Simulation summary

- Si–As bond cleavage in SiH2(OH)–AsH2 (cluster model of As-doped Si) by aqueous NH2O⁻, 3 additional explicit water molecules, 1 M etchant, associative mechanism: DLPNO-CCSD(T)/CBS//B3LYP-D4 plus ωB97M-V/SMD solvation (remark: this method missed its lab check; in ωB97M-V/SMD it lies below a neighboring minimum, so is no barrier from that side) Gibbs free energy change ΔG on going from the separated reactants to the second TS (Si–As scission) at 25 °C -13.1 kJ mol⁻¹
- reaction Rh(EtCp)(cod)* → Rh(cyclo[CH2CH2CHCHCH2CHCHCH])(EtCp)* + H* on Rh(111) precovered with 5.7 NH per nm², 1.57 nm² cell, cod: 1,5-cyclooctadiene: r2SCAN+rVV10//rev-vdW-DF2 (remark: the same calculation in rev-vdW-DF2 missed its lab check on clean surfaces' barriers; the slab's lower magnetic state isn't used) intrinsic activation energy of the surface step, from the adsorbed reactant 0.95 eV
- layered Ruddlesden-Popper perovskite Ca5Hf4O13, Cmc21, zero stress, ideal RP cell axes, a ≤ b: r2SCAN+rVV10 (remark: not checked against measurements) average cation–anion–cation bond angle between linked octahedra 146.5 °, max. cell-angle deviation from 90° 1.7 °
- the reaction AlH2(Cp)* → AlH2* + (Cp)* on Al/Ru-terminated RuAl(110): harmonic transition-state theory on optB88-vdW//rev-vdW-DF2 (remark: the same calculation in rev-vdW-DF2 missed its lab check on barriers; only an estimate, as no saddle converged; further bonds break past the saddle) log10 of the backward rate constant in site⁻¹ s⁻¹ at 300 °C and unit coverages 8.6, log10 of the fraction of gas-phase collisions with the surface that lead to reaction at 300 °C 0.0
- clean Cu(100), ordered monolayer of the carboxylic acid C7HF5O2 (R-COOH → RCOO* + ½ H2, R = pentafluorophenyl), packing density 3.94 molecules/nm², 2 per supercell: r2SCAN+rVV10 on rev-vdW-DF2 geometries (remark: not checked against measurements) grafting energy per molecule from the vapour onto the ungrafted surface (favourable when negative) -1.74 eV, Φ_bare 4.66 eV
- amorphous GaZnO_x (Ga/Zn = 1/2), O atom (of a hydroxyl; neighbours Zn at 1.91 Å (which has 4 O), Zn at 2.03 Å (4 O), Zn at 2.19 Å (5 O); H at 1.027 Å; 1.03 Å from the defect) at interstitial H (charge -1; as a hydroxyl; nearest metals Zn at 2.2 Å, Zn at 2.4 Å, Zn at 2.5 Å, Zn at 2.6 Å and Zn at 2.7 Å): r²SCAN (remark: not checked against measurements; a learned potential made the glass; metals trap two of the electrons, and in HSE06 such forms are almost never as stable as charge +1; includes a lasting rearrangement of the glass; without the cell's charged background, about 0.2 eV higher per unit of positive charge; with the core hole its sign may differ) initial-state chemical shift of the O 1s binding energy from its mean in the defect-free film 0.11 eV, O 1s binding energy shift without final-state effects, relative to the same atom in the absence of the defect 0.22 eV
- hcp Ru Σ7 (21-30)[0001] symmetrical tilt grain boundary with Sb impurity, 0.61 nm² per solute atom: r²SCAN (remark: only its sign was checked against measurements; the host has moments that may be an artifact) change in Griffith work of interfacial separation per solute atom (Rice-Wang, negative if embrittling), solute at the energetically preferred site on either fracture surface -2.07 eV, Δ(2γ_int), solute at its most stable site on either fracture surface -0.54 J m⁻²
- gas-phase ligand-exchange reaction SiHCl3 + BBr3 → SiBrCl3 + BHBr2: ωB97X-D3(BJ) ΔSr(T = 298 K, P = 1 bar) 7.0 J/(mol K), ZPE correction to ΔH_rxn 1.1 kJ mol⁻¹
- Ge,Ti-codoped polar orthorhombic Hf0.5Zr0.5O2 (Pca2₁) with 6.25% Ge and 6.25% Ti on the cation sites, zero external stress, single Hf14Zr14Ge2Ti2O64 SQS cell, concerted ferroelectric switching via tetragonal geometry: HSE06 on r2SCAN+rVV10 geometries calculated electronic band gap (at the transition state) 4.76 eV
- hydroxylated monoclinic HfO2(-111), with 2.3 terminal OH and 2.3 bridging OH per nm², band of the symmetric N-C stretch of CH3 bonded to N (one mode per cell) at the reacting site after the step O-H* + SiMe2(NMe2)2 → O-SiMe2(NMe2)* + HNMe2, 1.3 nm² cell: r2SCAN+rVV10 (remark: not checked against measurements; the product may have lower forms) surface-normal component of the infrared intensity per cell 14 km/mol
- amorphous InZnO_x (In/Zn = 1/3), Zn atom (neighbours O at 1.83, 1.85 and 1.88 Å; nearest metal Zn at 2.79 Å; 2.27 Å from the defect) at an O vacancy (charge +2; the missing O was bonded to 2 In and 2 Zn; nearest metals Zn at 2.3 Å, Zn at 2.4 Å, In at 2.5 Å, In at 2.6 Å and Zn at 2.9 Å): r²SCAN (remark: such values missed their lab check; a learned potential made the glass) nuclear quadrupole coupling constant C_Q of ⁶⁷Zn 63.2 MHz, electric-field-gradient (EFG) asymmetry η 0.17
- amorphous InZnO_x (In/Zn = 1/2), O atom (bonded to 4 Zn; 2.81 Å from the defect) at an O vacancy (charge 0; the missing O was bonded to 3 In and 2 Zn; nearest metals Zn at 1.6 Å, In at 1.9 Å, In at 2.4 Å, Zn at 2.4 Å and In at 2.7 Å): LAK on r2SCAN geometries (remark: such values missed their lab check; a learned potential made the glass; includes a lasting rearrangement of the glass) NQCC C_Q for ¹⁷O -2.92 MHz
- trinickel aluminide in Pm-3m, #221, Cu3Au-type (L1_2), tensile loading in the [110] direction, zero transverse and shear stresses: PBEsol net magnetic moment M per 4-atom cell at tensile strain ε = 10% 0.00 μ_B
- α-cristobalite SiO2(101) surface with 4.9 single silanol groups/nm², reaction Al-O-H* + GaMe3 → Al-O-GaMe2* + CH4 (next cycle's ligand exchange; following O-H* + AlMe3 → O-AlMe2* + CH4 and then O-AlMe2* + H2O → O-AlMe(OH)* + CH4 and then O-AlMe(OH)* + H2O → O-Al(OH)2* + CH4; the grafted Al is bonded to one O and one OH of the surface), 1.63 nm² surface cell: r2SCAN+rVV10 (remark: the reference surface relaxed to a lower form; the starting fragment isn't quite the equation's) calculated gap between the highest occupied and lowest unoccupied levels of the unreacted thin slab (surface states included) 6.21 eV, calculated band gap of the thin slab at the transition state (surface states included) 5.46 eV, calculated electronic gap of the thin slab model with its surface states following the reaction and release of any volatile product 5.58 eV
- reaction [Zn(CH2N5)(H2O)5]⁺ ⇌ [Zn(CH2N5)(OH)(H2O)3] + H2O + H⁺ in aqueous solution, ligand, in any protonation state: 5-aminotetrazolate: ωB97M-V/SMD//B3LYP-D4 with 12 explicit outer waters (remark: this method missed its lab check; the method's mean absolute error on like measurements is 1.6 log units) ionisation constant pKa at 25 °C 7.1, standard Gibbs free energy of reaction at 25 °C 40.6 kJ mol⁻¹
- O adsorbed on clean GaAs(110), coverage 0.7 nm⁻², surface unit cell of 1.35 nm²: r2SCAN+rVV10 (remark: a rebuilt layer, which a real surface needn't reach; this method missed its lab check on level shifts) change in the vacuum level from the unmodified surface, with potentials aligned deep in the slab -0.03 eV
- clean W(110), Ti atom (in ClTi; bonded to Cl, and to 4 W of the surface) of the adsorbed product of the step TiCl2* → TiCl* + Cl* (earlier: TiCl4 dissociates at its bond to Cl, then the fragment gives Cl to the face), at a coverage of 0.88/nm²: r2SCAN ΔSCF on r2SCAN+rVV10 geometries (remark: its lab check passed, but had no case like this; its calibration, in a metal, may not carry over; the product may have lower forms; less sure for a transition metal in a compound) BE(Ti 2p3/2) relative to the Fermi edge with single-line experimental calibration 453.88 eV
- niobium trialuminide in I4/mmm, #139, Bi atom occupying an Al lattice site, most stable of the symmetry-inequivalent sites: r²SCAN (remark: not checked against measurements) solution energy of Bi relative to bulk Bi and bulk Al 2.51 eV
- cubic yttrium oxide in Ia-3, #206, complex formed by a native O interstitial and a native O interstitial, charge -1, spin 1/2, about C1 symmetry, nucleus: Y with 7 O at 2.26 to 2.36 Å, 2.26 Å from the atom with the most spin: DD-PBE0 on HSE06 geometries (remark: this charge is never the stable one) spin density integrated over the atom's Voronoi cell -0.009 electrons
- TiSi2 in Cmcm, C49 structure, axes a < c < b, in tension along [010], other stresses relaxed: r²SCAN smallest titanium–silicon separation at maximum stress between atoms that were neighbours at zero strain 2.68 Å, length of the longest original Ti–Si bond at the stress maximum 3.31 Å, shortest Si–Si bond length at peak stress among bonds present in the unstrained crystal 2.43 Å, length of the longest original Si–Si bond at the stress maximum 2.43 Å
- gallium phosphide, complex formed by an O atom occupying a P lattice site and an O atom occupying a P lattice site, charge -2, C1 symmetry, local vibrational mode: the highest of 5, mainly a stretch of Ga-O: PBEsol at r2SCAN's lattice (remark: the cell may be too small) vibrational wavenumber in the harmonic approximation using a cell with 64 sites and a single k point 579 cm-1
- a-InGaZnO (In:Ga:Zn = 3:1:2), Ga atom (bonded to 4 O; 3.24 Å from the defect) at interstitial H (charge +1; as a hydroxyl; nearest metals Zn at 2.3 Å, Zn at 2.5 Å, Zn at 2.8 Å, Ga at 3.1 Å and Zn at 3.1 Å): HSE06 on r2SCAN geometries (remark: such values missed their lab check; a learned potential made the glass) nuclear quadrupole coupling constant C_Q of ⁷¹Ga 23.1 MHz
- trigonal lithium niobate, Er atom occupying a Li lattice site: r2SCAN with HSE06 band edges (remark: a further charge may be stable) q_max (stable charge states) 2 e, lower limit of the stable charge states 0.00 e
- amorphous GaZnO_x (Ga/Zn = 2/1), Ga atom (bonded to 4 O; 3.70 Å from the defect) at interstitial H (charge -1; as H on metal; nearest metals Ga at 1.6 Å, Zn at 1.8 Å, Zn at 3.0 Å, Ga at 3.4 Å and Ga at 3.4 Å): HSE06 on r2SCAN geometries (remark: such values missed their lab check; a learned potential made the glass; usually not the lowest form at this charge) nuclear quadrupole coupling constant C_Q of ⁷¹Ga -15.3 MHz